DFT results

Q: What does AM05 give for MgRh2In (Cmcm)?
A: The cell volume per atom is 15 Å^3/atom.

Q: What does HSE give for Br incorporated on the Te sublattice in TaSiTe (P4/nmm) (1 of 8 replaced) (remark: doubtful: it includes the strain energy of another functional's geometry)?
A: The substitution energy is 0.5 eV.

Task: estimate the r²SCAN result for the (10-10) facet of CoNi2Zn (R-3m) (5.1 Å thick film).
Answer: work function φ 4.5 eV

Task: estimate the DFT-LDA result for Al incorporated on the Zn sublattice in Rb2ZnAsH (P21/m) (1 of 6 replaced).
Answer: computed HOMO-LUMO gap 0.117 eV

Task: estimate the DFT-LDA result for neutral interstitial Ga in InGa7P2As6 (Cmm2) (32-atom supercell, elemental reference states) (remark: doubtful: it includes the strain energy of another functional's geometry).
Answer: ΔE_f 2.5 eV

Task: estimate the GGA-PBEsol result for ScHfN (P3m1).
Answer: bulk modulus B_0 133 GPa

Task: estimate the r²SCAN result for the (010) surface of Zr6FeCo5 (Cmmm) (20.0 Å film).
Answer: average distance from each atom to its closest neighbor 2.720 Å, slab thickness d between the centres of the outermost atoms 18.19 Å and separation of the closest pair of atoms 2.570 Å

Q: What does r²SCAN+D3(BJ) give for Bi incorporated on the Zr sublattice in Hf3ZrS7Te (P3m1) (1 of 4 replaced)?
A: The a-axis lattice constant is 3.689 Å, the cell length c is 24.17 Å, the average distance from the dopant site to its 3 nearest neighbors is 2.758 Å and the relative variation of the volume per atom is 1.492 %.

Q: What does DD-r²SCANH give for Se incorporated on the Bi sublattice (12-fold site) in Ba5Bi2O2 (P4/mmm) (1 of 8 replaced) (remark: doubtful)?
A: The net magnetic moment of the simulation cell (spin only) is 1 Bohr magnetons.

Q: What does GGA-PBEsol give for Mg2C3 (Pnnm)?
A: The cell volume per atom is 12 Å^3/atom.

Task: estimate the vdW-DF3-opt2 result for In incorporated on the Ga sublattice (site 2 of 5) in Ba2CuGa7 (Cmm2) (1 of 21 replaced) (remark: doubtful).
Answer: D(E) averaged from about 0.4 eV below to about 0.4 eV above E_F 0.360 states/eV per atom

Task: estimate the r²SCAN result for a neutral As monovacancy in K3Au3As2 (R-3m) (32-atom supercell, elemental reference states).
Answer: ΔE_f 2.5 eV

Q: What does DFT-LDA give for Se incorporated on the As sublattice in SrAuAs (P63/mmc) (1 of 8 replaced)?
A: The computed HOMO-LUMO gap is 0.000 eV.

Q: What does r²SCAN+rVV10 give for CoPtCu (P4mm) (remark: doubtful: it includes the strain energy of another functional's geometry)?
A: The enthalpy of formation is -0.1 eV atom⁻¹.

Task: estimate the optPBE-vdW result for neutral Ga on the Zn site (14-fold site) in Pd4Zn2GaSn (P4/mmm) (32-atom host supercell) (remark: doubtful: the average over energy may be far from the value at the Fermi level itself, and can even change the other way).
Answer: D(E) averaged from about 0.4 eV below to about 0.4 eV above E_F 0.427 states/eV per atom

Task: estimate the r²SCAN result for V5Cr4Zn (P4/mmm).
Answer: a-axis lattice constant 2.929 Å, cell length c 14.53 Å, ρ_calc 7.036 g/cm³, average distance from each atom to its closest neighbor 2.498 Å and separation of the closest pair of atoms 2.442 Å

Task: estimate the GGA-PBEsol result for TiNb4Ge3 (I4/mcm).
Answer: cell volume per atom 16 Å^3/atom

Q: What does HSE give for the (100) facet of BaFeP (P4/nmm) (13.3 Å thick film)?
A: The computed band gap is 0.0 eV.

Q: What does HLE16 give for I substituting for Se (site 2 of 4) in Pb7Se4Te3 (Cm) (1 in 12)?
A: The computed largest energy gap near the Fermi level is 1.344 eV and the computed HOMO-LUMO gap is 0.000 eV.

Q: What does r²SCAN give for Y12Ni6Sn (Im-3)?
A: The D(E) averaged from about 0.4 eV below to about 0.4 eV above E_F is 0.794 states/eV per atom.

Q: What does HSE give for the (11-20) facet of CdAlSbS (R3m) (4.3 Å thick film)?
A: The average distance from each atom to its closest neighbor is 2.391 Å, the slab thickness d between the centres of the outermost atoms is 2.973 Å and the separation of the closest pair of atoms is 2.228 Å.

Q: What does MACE-MPA-0 (machine-learned potential) give for NbSi7N8O4 (P1) (pair in the far arrangement) (remark: doubtful: the cell isn't fully relaxed)?
A: The pairwise interaction energy ΔE_int (positive = repulsive) is -0.427 eV.

Q: What does HISS give for a (001)-oriented slab of Sr3AgIn (film thickness ca. 11 Å, Miller indices {110} in the underlying tetragonal lattice, Tl substitution at the outermost In positions)?
A: The work function φ is 3.0 eV.

Task: estimate the r²SCAN result for a neutral Zr monovacancy (13-fold site) in Zr6MnSn2 (P-62m) (27-atom host supercell).
Answer: average outward displacement of the defect's nearest neighbors -0.030 Å and maximum atomic displacement in the host lattice 0.175 Å

Task: estimate the HSE result for rock-salt ThC.
Answer: D(E) averaged from about 0.4 eV below to about 0.4 eV above E_F 0.247 states/eV per atom

Task: estimate the r²SCAN result for the (100) surface of La2Ni3Si2 (C2/m) (9.5 Å film).
Answer: average distance from each atom to its closest neighbor 2.482 Å, slab thickness d between the centres of the outermost atoms 8.316 Å and separation of the closest pair of atoms 2.240 Å

Task: estimate the TM result for Fe2AlGe (Fm-3m).
Answer: D(E) averaged from about 0.4 eV below to about 0.4 eV above E_F 0.851 states/eV per atom, spin polarization near the Fermi level -13.10 % and largest single-site spin moment (m_max) 0.096 Bohr magnetons

Task: estimate the GGA-PBEsol result for Y2ZnSn (P21/m).
Answer: bulk modulus B_0 68 GPa

Task: estimate the AM05 result for P incorporated on the O sublattice (site 8 of 9) in Ba2Ru7O18 (P-1) (1 of 18 replaced).
Answer: D(E) averaged from about 0.4 eV below to about 0.4 eV above E_F 0.649 states/eV per atom, spin polarization near the Fermi level -1.96 %, net magnetic moment of the simulation cell (spin only) 0.622 Bohr magnetons and largest single-site spin moment (m_max) 0.388 Bohr magnetons

Q: What does vdW-DF give for Zr3S2Se4 (C2/m) (remark: doubtful)?
A: The effective mass of electrons is 0.51 mₑ.

Q: What does WC give for neutral Mg on the Zr site in MgZrCu4 (F-43m) (24-atom host supercell)?
A: The D(E) averaged from about 0.4 eV below to about 0.4 eV above E_F is 0.481 states/eV per atom.

Q: What does HSE give for MoNiCu2 (P4mm) (remark: doubtful: it includes the strain energy of another functional's geometry)?
A: The enthalpy of formation is 0.2 eV atom⁻¹.